Computed values

[r²SCAN] orthorhombic Pb1 Sb1 Y2 Zr2 (space group #74): mean Sb–neighbor distance (9 nearest neighbors) = 3.133 angstrom